Simulation summary

PBEsol predicts that ScInO$_3$ (space group C2/m) has an atomic volume of 13 Å³/atom.